1. Bi2Y4AsTe in P2/m, monoclinic: PBEsol electronic DOS in a window of about ±0.4 eV centered on the Fermi energy 0.324 states/eV per atom
2. Mo5RuIrAl in Pmm2, neutral Ru-on-Ir antisite, 32-atom cell: PBEsol electronic DOS in a window of about ±0.4 eV centered on the Fermi energy 0.647 states/eV per atom
3. MoW3Ge4Si4 in P4mm, tetragonal, neutral vacant Mo site, calculated in a cell of 48 atoms: r2SCAN+SOC electronic DOS in a window of about ±0.4 eV centered on the Fermi energy 0.190 states/eV per atom
4. GaZn2Ru4Ge in P4/mmm, tetragonal, neutral vacant Ga site, calculated in a cell of 32 atoms: MS1 electronic DOS in a window of about ±0.4 eV centered on the Fermi energy 1.082 states/eV per atom
5. CuNiBa6 in P-31c, trigonal, Au atom occupying a Ni lattice site, sublattice concentration 1/4: PBEsol electronic DOS in a window of about ±0.4 eV centered on the Fermi energy 0.977 states/eV per atom
6. Si3CGe2 in P3m1, trigonal, Sb atom occupying a Ge lattice site (site 1 of 2), sublattice concentration 1/8: GFN1-xTB (tight binding) electronic DOS in a window of about ±0.4 eV centered on the Fermi energy 0.164 states/eV per atom
7. Zr2Ti3V3N4 in Pm: HSE06 electronic DOS in a window of about ±0.4 eV centered on the Fermi energy 0.382 states/eV per atom
8. ZnSr2Ba in C2/m, monoclinic, neutral vacant Ba site, calculated in a cell of 32 atoms: r2SCAN electronic DOS in a window of about ±0.4 eV centered on the Fermi energy 1.008 states/eV per atom